Simulation summary

Formula; Space group; Method; G [GPa]; Modulus of elasticity [GPa]; Poisson ratio (ν); Density [g/cm^3]; Bulk modulus [GPa]; Universal elastic anisotropy index
Ba2IrPtAl4; Amm2; DFT (r2SCAN); 30.9; 79.8; 0.29; 6.58; 60.8; 1.7
tetragonal BaCo2GeAs; I4mm, No. 107; DFT (r2SCAN); 37.4; 94.0; 0.26; 6.71; 64.4; 1.1
tetragonal Sr2Pd3ZnGe4; P-4m2, No. 115; DFT (r2SCAN); 32.0; 85.4; 0.34; 7.12; 86.8; 0.45
tetragonal GaVMoO6; P42nm, No. 102; r2SCAN+U; 121; 312; 0.29; 5.59; 245; 0.88